{"compound": "single hydrogen atom adsorbed on a suspended BiOCl monolayer", "method": "HSE06", "remark": "the same atoms are lower as another defect; such sites, shapes and spins missed their lab check", "height of the H atom above the sheet's outer atomic plane (charge -1) [Å]": 1.59, "Bader charge of the H atom (charge -1) [e]": -0.30, "net spin moment (charge -2) [μB]": 1, "distance from the H atom to its nearest neighbour, Bi (charge -2) [Å]": 1.81, "height of the H atom above the sheet's outer atomic plane (charge -2) [Å]": 1.91, "Bader charge of the H atom (charge -2) [e]": -0.33}